First-principles data

When HfZrSi2O8 (I-4m2) (-1.5% biaxial strain in the (110) plane) is calculated with PET-OMat-S (machine-learned potential), the strain energy E<sub>s</sub> is 5.081 meV per atom and the mean in-plane stress (negative in compression) is -4.941 GPa. We ran PET-OMat-S (machine-learned potential) on Fe<sub>3</sub>Mn (C2/m) (+4.5% uniaxial strain along [001], other dimensions held) (remark: doubtful) and found that its strain energy E<sub>s</sub> is 11.71 meV per atom and its uniaxial stress σ (positive in tension) is 7.940 GPa. We ran DFT (PBEsol) on Mg<sub>2</sub>SiO<sub>4</sub> (Fd-3m) (-3% biaxial strain in the (001) plane) and found that its strain energy E<sub>s</sub> is 21.33 meV per atom and its mean in-plane stress (negative in compression) is -12.41 GPa. We ran PET-OMAD-S (machine-learned potential) on AlCuAg (P3m1) (+2.4% uniaxial strain along [0001]) and found that its strain energy E<sub>s</sub> is 4.655 meV per atom and its uniaxial stress σ (positive in tension) is 4.306 GPa. We ran DFT (PBE) on CdMgSTe (R3m) (-0.5% biaxial strain in the (11-20) plane) and found that its strain energy E<sub>s</sub> is 0.406 meV per atom and its mean in-plane stress (negative in compression) is -0.359 GPa. We ran rigid-ion Morse (force field) on TiCaBaO<sub>4</sub> (I4mm) (-0.8% biaxial strain in the (100) plane) and found that its strain energy E<sub>s</sub> is 1.033 meV per atom and its mean in-plane stress (negative in compression) is -1.504 GPa. We ran DFT (PBEsol) on α-Sn2P2O7 (P21/c) (-0.5% biaxial strain in the (001) plane) and found that its strain energy E<sub>s</sub> is 0.383 meV per atom and its mean in-plane stress (negative in compression) is -0.427 GPa. When ZnCdMg<sub>2</sub>O<sub>4</sub> (P3m1) (+2.25% shear strain between [1-100] and [0001]) is calculated with DFT-LDA, the strain energy E<sub>s</sub> is 0.676 meV per atom and the shearing stress (τ) is 0.759 GPa. We ran MACE-MPA-0 (machine-learned potential) on Pb4Sn3Te7 (C2/m) (+2% uniaxial strain along [100]) and found that its strain energy E<sub>s</sub> is 2.921 meV per atom and its uniaxial stress σ (positive in tension) is 1.348 GPa. We ran PET-OMat-S (machine-learned potential) on Ti3NbCo8 (P-4m2) (+2% uniaxial strain along [110]) and found that its strain energy E<sub>s</sub> is 3.157 meV per atom and its uniaxial stress σ (positive in tension) is 4.054 GPa. We ran MACE-MPA-0 (machine-learned potential) on SnInAu (Cm) (+3% biaxial strain in the (001) plane, other dimensions held) and found that its strain energy E<sub>s</sub> is 17.08 meV per atom and its mean in-plane stress (negative in compression) is 3.264 GPa. When hexagonal In<sub>2</sub>GaAlO<sub>6</sub> (No. 187) (biaxially strained by +1.2% in the (0001) plane) is calculated with PBE+D3(BJ), the strain energy E<sub>s</sub> is 2.938 meV per atom and the mean in-plane stress (negative in compression) is 3.276 GPa. We ran BLYP on rock-salt LiCl (Fm-3m) (-2% uniaxial strain along [111]) and found that its strain energy E<sub>s</sub> is 1.444 meV per atom and its uniaxial stress σ (positive in tension) is -1.156 GPa. When SnPb<sub>4</sub>S<sub>4</sub>Te (R3m) (+1.5% uniaxial strain along [010]) is calculated with PET-OMat-S (machine-learned potential), the strain energy E<sub>s</sub> is 0.850 meV per atom and the uniaxial stress σ (positive in tension) is 0.668 GPa. We ran DFT (PBEsol) on TiZrPb<sub>2</sub>O<sub>6</sub> (P4mm) (+2.4% biaxial strain in the (001) plane, other dimensions held) and found that its strain energy E<sub>s</sub> is 14.71 meV per atom and its mean in-plane stress (negative in compression) is 6.862 GPa. We ran DFT (PBEsol) on Cu2O (Pn-3m) (+2.4% biaxial strain in the (001) plane) and found that its strain energy E<sub>s</sub> is 1.658 meV per atom and its mean in-plane stress (negative in compression) is 0.980 GPa. When matlockite (PbFCl) (P4/nmm) (-2.25% biaxial strain in the (001) plane) is calculated with DFT (PBEsol), the strain energy E<sub>s</sub> is 5.448 meV per atom and the mean in-plane stress (negative in compression) is -1.883 GPa. When HgCd<sub>7</sub>S<sub>8</sub> (Cm) (-1% biaxial strain in the (010) plane) is calculated with CHGNet 0.3.0+D3(BJ) (machine-learned potential), the strain energy E<sub>s</sub> is 0.872 meV per atom and the mean in-plane stress (negative in compression) is -0.516 GPa. When Mg<sub>4</sub>GeSiO<sub>8</sub> (P3m1) (+0.8% uniaxial strain along [0001]) is calculated with PET-MAD-S 1.6 (machine-learned potential), the strain energy E<sub>s</sub> is 0.649 meV per atom and the uniaxial stress σ (positive in tension) is 2.451 GPa. We ran SevenNet-0 (machine-learned potential) on Sn<sub>2</sub>Cu<sub>3</sub>Ni<sub>3</sub> (Pmm2) (+1.2% uniaxial strain along [001]) and found that its strain energy E<sub>s</sub> is 0.452 meV per atom and its uniaxial stress σ (positive in tension) is 0.884 GPa. We ran DFT (PBEsol) on Ti<sub>2</sub>CaSrO<sub>6</sub> (P4mm) (+3.6% biaxial strain in the (001) plane) and found that its strain energy E<sub>s</sub> is 29.57 meV per atom and its mean in-plane stress (negative in compression) is 11.13 GPa. We ran rigid-ion Morse (force field) on cubic ZrSrO<sub>3</sub> (Pm-3m) (+3% biaxial strain in the (111) plane, other dimensions held) and found that its strain energy E<sub>s</sub> is 30.50 meV per atom and its mean in-plane stress (negative in compression) is 10.53 GPa. We ran PET-OMAD-S (machine-learned potential) on VMoTa<sub>2</sub>C<sub>4</sub> (R-3m) (+1% biaxial strain in the (0001) plane) and found that its strain energy E<sub>s</sub> is 3.074 meV per atom and its mean in-plane stress (negative in compression) is 4.810 GPa. When FeNiB2 (Amm2) (+2% uniaxial strain along [010]) is calculated with MACE-MPA-0 (machine-learned potential), the strain energy E<sub>s</sub> is 2.036 meV per atom and the uniaxial stress σ (positive in tension) is 4.085 GPa. We ran PET-OMAD-S (machine-learned potential) on Nb<sub>2</sub>AsP (Cm) (+1.6% uniaxial strain along [100]) and found that its strain energy E<sub>s</sub> is 2.094 meV per atom and its uniaxial stress σ (positive in tension) is 2.497 GPa. When Ga<sub>3</sub>PAs<sub>2</sub> (P3m1) (+0.5% biaxial strain in the (0001) plane) is calculated with PET-MAD-S 1.6 (machine-learned potential), the strain energy E<sub>s</sub> is 0.508 meV per atom and the mean in-plane stress (negative in compression) is 0.756 GPa. When Al<sub>2</sub>CoRu (I4/mmm) (+1% uniaxial strain along [100]) is calculated with PW91, the strain energy E<sub>s</sub> is 1.115 meV per atom and the uniaxial stress σ (positive in tension) is 2.770 GPa. When Al<sub>6</sub>Cu<sub>2</sub>AgCo (P3m1) (-1.6% uniaxial strain along [0001]) is calculated with SevenNet-l3i5 (machine-learned potential), the strain energy E<sub>s</sub> is 1.287 meV per atom and the uniaxial stress σ (positive in tension) is -1.726 GPa. We ran GFN1-xTB (tight binding) on a freestanding sheet of MoSe<sub>2</sub> (+1% biaxial strain in its plane) and found that its strain energy E<sub>s</sub> is 1.918 meV per atom and its avg. in-plane σ<sub>2D</sub> (tension > 0) is 0.924 N/m. When BiSbAs<sub>2</sub>O<sub>10</sub> (P-1) (-2% biaxial strain in the (100) plane) is calculated with MACE-MPA-0 (machine-learned potential), the strain energy E<sub>s</sub> is 4.725 meV per atom and the mean in-plane stress (negative in compression) is -2.609 GPa. When Mo<sub>2</sub>SrBaO<sub>6</sub> (P4/mmm) (-3.6% biaxial strain in the (001) plane) is calculated with PET-OMat-S (machine-learned potential), the strain energy E<sub>s</sub> is 27.91 meV per atom and the mean in-plane stress (negative in compression) is -10.86 GPa. We ran BLYP+D3 on Ga<sub>6</sub>P<sub>3</sub>As<sub>2</sub>Sb (Cm) (-1% biaxial strain in the (010) plane) and found that its strain energy E<sub>s</sub> is 1.972 meV per atom and its mean in-plane stress (negative in compression) is -1.402 GPa.